SevenNet-0 (machine-learned potential) predicts that beta-CuCl has a G_H of 11.60 GPa, a Hill-averaged Young's modulus of 32.67 GPa, an elastic tensor component C11 of 73.49 GPa, an elastic tensor component C12 of 53.01 GPa, an elastic tensor component C13 of 48.67 GPa and an elastic tensor component C33 of 91.12 GPa. Experiment gives CuCl (F-43m) a shear modulus of 8.9 GPa and a Young's modulus of 24.8 GPa.

Stillinger-Weber (force field) gives a sheet of WS2 (+4.8% biaxial strain in its plane) an energy relative to the unstrained structure of 55.86 meV per atom and a mean normal membrane stress (tension positive) of 5.947 N/m.

DFT (PBEsol) gives BiSbSe2Te (R3m) an effective mass of electrons of 0.20 m₀.

DFT (PBEsol) predicts that a 2D slab of Bi2InSb3Te9 (remark: doubtful) has a CBM depth below vacuum of 4.5 eV.

DFT (PBEsol) predicts that InSbSe3 (R3m) (external pressure of 2 GPa) has a density of states within about 0.2 eV of the Fermi energy of 0.402 states/eV per atom.

DFT (PBEsol) gives face-centered cubic Ag a Fermi-surface average of v_F of 14.17 10⁵ m/s, an orientationally averaged unscreened plasma frequency of 9.208 eV and a ⟨ρλ⟩ (orientational average) of 8.333 10⁻¹⁶ Ω m². Experimentally, it has a plasma energy of 9.1 eV (300 K, infrared Drude fit).

DFT-LDA gives LaAgZn (P-6m2) (lattice parameters set to LaAgCu values) a theoretical energy gap of 0.0 eV.

DFT (PBEsol) gives MgZn3O4 (P1) (Cm order with 42% unlike pairs) a cell parameter a of 3.255 Å, a cell parameter along the b axis of 5.610 Å, a c-axis lattice parameter of 6.123 Å, a D_calc of 4.980 g/cm³ and a mean nearest-neighbor separation of 1.969 Å.

HSE06@PBE predicts that ordered Si0.875Ge0.125 (P-43m) (ε_biax = +1.2% in the (001) plane) has a theoretical energy gap of 0.9 eV.

r2SCAN meta-GGA predicts that a 2D slab of ordered W0.5Mo0.5Se2 (+3% equibiaxial in-plane strain) has an ionization energy of 5.5 eV.

PET-OMat-S+D3(BJ) (machine-learned potential) gives ordered In0.25Ga0.75N (P-4m2) a bulk modulus K of 160 GPa.

DFT (PBEsol) predicts that BaSrTiSnO6 (F-43m) has a D_calc of 6.226 g/cm³, a mean nearest-neighbor separation of 2.147 Å, a cell parameter a of 8.042 Å and an average distance from the Ti site to its 6 nearest neighbors of 1.960 Å.

PET-OMAD-S (machine-learned potential) gives ordered HfSi0.75Ge0.25 (P2/m) a bulk modulus K of 128 GPa.

rigid-ion Morse (force field) predicts that ordered Sn0.75Si0.25O2 (Cmmm) (external pressure of 5 GPa) has a volume per atom of 11 Å³ per atom.

DFT-LDA predicts that In4GaN5 (R3m) has a ΔE_f of -0.4 eV/atom.

WC predicts that Li2NbSe2 (P-4m2) (lattice parameters set to Li2CrSe2 values) has a lowest zone-center optical phonon frequency (negative if imaginary) of 69.89 cm-1.